Simulation summary

When RbAcTe2O8 in C2/m is calculated with r2SCAN, the shortest Te–O bond length is 1.83 angstrom, the shortest Ac–O bond length is 2.45 angstrom and the shortest Rb–O bond length is 2.85 angstrom.

When Cl1 F1 O2 S1 in Pca21, orthorhombic is calculated with r2SCAN+rVV10, the shortest S–O bond length is 1.42 angstrom, the shortest S–F bond length is 1.55 angstrom and the shortest S–Cl bond length is 1.99 angstrom.

When Na2MnTi2Se6 in C2/m is calculated with r2SCAN, the shortest Ti–Se bond length is 2.57 angstrom, the shortest Mn–Se bond length is 2.66 angstrom and the shortest Na–Se bond length is 2.95 angstrom.

We ran r2SCAN+rVV10 on Cl3 Cs2 Li1 in Cmcm, orthorhombic and found that its shortest Li–Cl bond length is 2.36 angstrom and its shortest Cs–Cl bond length is 3.45 angstrom.

When Cl4 Na1 Nb1 O1 in C2, monoclinic is calculated with r2SCAN+rVV10, the shortest Nb–O bond length is 1.77 angstrom, the shortest Nb–Cl bond length is 2.38 angstrom and the shortest Na–Cl bond length is 2.92 angstrom.

When In3 La3 Mg1 in C2/m, monoclinic is calculated with r2SCAN, the shortest Mg–In bond length is 2.87 angstrom, the In–In nearest-neighbor distance is 2.90 angstrom and the shortest La–In bond length is 3.37 angstrom.

When Cu2 K1 Se4 Ta1 in Ama2, orthorhombic is calculated with r2SCAN+rVV10, the shortest Ta–Se bond length is 2.40 angstrom, the shortest Cu–Se bond length is 2.42 angstrom and the shortest K–Se bond length is 3.40 angstrom.

When Ge6 Pt1 Yb2 in Amm2, orthorhombic is calculated with r2SCAN, the shortest Pt–Ge bond length is 2.44 angstrom, the Ge–Ge nearest-neighbor distance is 2.47 angstrom and the shortest Yb–Ge bond length is 3.01 angstrom.

We ran r2SCAN on Ni7Ge4 in Imm2 and found that its shortest Ni–Ge bond length is 2.26 angstrom and its Ni–Ni nearest-neighbor distance is 2.44 angstrom.

When NiCo16FeS16 in P4/mmm is calculated with r2SCAN, the shortest Co–S bond length is 2.08 angstrom, the shortest Fe–S bond length is 2.30 angstrom and the shortest Ni–S bond length is 2.36 angstrom.

We ran r2SCAN on Dy1 F6 Na1 Rb2 in Fm-3m, cubic and found that its shortest Dy–F bond length is 2.16 angstrom, its shortest Na–F bond length is 2.25 angstrom and its shortest Rb–F bond length is 3.12 angstrom.

We ran r2SCAN+rVV10 on S4 Sb2 Sr1 in Cmcm, orthorhombic and found that its shortest Sb–S bond length is 2.62 angstrom and its shortest Sr–S bond length is 2.92 angstrom.

When Mo1 Ta1 Ti1 in Cmcm, orthorhombic is calculated with r2SCAN, the shortest Ti–Mo bond length is 2.63 angstrom and the shortest Ta–Mo bond length is 2.77 angstrom.

We ran r2SCAN on Al3 Au1 Hf3 Ni1 Pd1 in P-6, hexagonal and found that its shortest Ni–Al bond length is 2.47 angstrom, its shortest Au–Al bond length is 2.70 angstrom, its shortest Pd–Al bond length is 2.71 angstrom and its shortest Hf–Ni bond length is 2.75 angstrom.

When InTi5Se2S6 in C2/m is calculated with r2SCAN, the shortest Ti–S bond length is 2.39 angstrom, the shortest Ti–Se bond length is 2.56 angstrom and the shortest In–Se bond length is 3.30 angstrom.

We ran r2SCAN on Al2 Sc13 in P-1, triclinic and found that its shortest Sc–Al bond length is 2.82 angstrom and its Sc–Sc nearest-neighbor distance is 3.03 angstrom.

When Rb2AgCdF6 in I4/mmm is calculated with r2SCAN, the shortest Ag–F bond length is 2.10 angstrom, the shortest Cd–F bond length is 2.15 angstrom and the shortest Rb–F bond length is 3.06 angstrom.

When Rh2Ga3 in I4/mmm is calculated with r2SCAN, the shortest Rh–Ga bond length is 2.58 angstrom.

We ran r2SCAN+rVV10 on Ac1 Bi2 Cs3 Se6 in C2/m, monoclinic and found that its shortest Bi–Se bond length is 2.98 angstrom, its shortest Ac–Se bond length is 3.10 angstrom and its shortest Cs–Se bond length is 3.53 angstrom.

We ran r2SCAN on MgZr2In in I4/mmm and found that its shortest Mg–In bond length is 3.13 angstrom and its Zr–Zr nearest-neighbor distance is 3.13 angstrom.

We ran r2SCAN on Mn1 Pt2 Zn1 in I4/mmm, tetragonal and found that its shortest Mn–Pt bond length is 2.69 angstrom and its shortest Pt–Zn bond length is 2.69 angstrom.

We ran r2SCAN on Mg2ZrRh3 in P-3m1 and found that its shortest Mg–Rh bond length is 2.67 angstrom and its shortest Zr–Rh bond length is 2.71 angstrom.

When Cu3 O16 P4 Sr3 in P21/c, monoclinic is calculated with r2SCAN, the shortest P–O bond length is 1.52 angstrom, the shortest Cu–O bond length is 1.91 angstrom and the shortest Sr–O bond length is 2.45 angstrom.

When C2 Fe1 Y1 in Amm2, orthorhombic is calculated with r2SCAN, the C–C nearest-neighbor distance is 1.41 angstrom, the shortest Fe–C bond length is 1.91 angstrom and the shortest Y–C bond length is 2.60 angstrom.

We ran r2SCAN on Ca2 Co1 Ge4 Pt3 in P-4m2, tetragonal and found that its shortest Co–Ge bond length is 2.46 angstrom, its shortest Pt–Ge bond length is 2.46 angstrom and its shortest Ca–Ge bond length is 3.23 angstrom.

We ran r2SCAN on Ag2 Ba8 Sr1 in C2/m, monoclinic and found that its shortest Sr–Ag bond length is 3.22 angstrom and its shortest Ba–Ag bond length is 3.36 angstrom.

We ran r2SCAN on As3 In3 La10 in P-62m, hexagonal and found that its shortest La–As bond length is 3.08 angstrom, its La–La nearest-neighbor distance is 3.08 angstrom and its shortest La–In bond length is 3.20 angstrom.

We ran r2SCAN on Co3Pt in Pmm2 and found that its Co–Co nearest-neighbor distance is 2.47 angstrom and its shortest Co–Pt bond length is 2.57 angstrom.

When Ce2 Cs1 Cu1 S3 Se1 in Cmcm, orthorhombic is calculated with r2SCAN+rVV10, the shortest Cu–S bond length is 2.33 angstrom, the shortest Ce–S bond length is 2.77 angstrom, the shortest Ce–Se bond length is 3.04 angstrom and the shortest Cs–S bond length is 3.46 angstrom.

When Cr3 Te8 V1 in P-1, triclinic is calculated with r2SCAN+rVV10, the shortest V–Te bond length is 2.62 angstrom and the shortest Cr–Te bond length is 2.68 angstrom.

We ran r2SCAN+rVV10 on Ca4 Se3 Te1 in P2/c, monoclinic and found that its shortest Ca–Se bond length is 2.92 angstrom and its shortest Ca–Te bond length is 3.08 angstrom.

When Al2 Cu1 Ni3 Zr2 in P3m1, trigonal is calculated with r2SCAN, the shortest Ni–Al bond length is 2.43 angstrom, the shortest Cu–Al bond length is 2.50 angstrom and the shortest Zr–Ni bond length is 2.62 angstrom.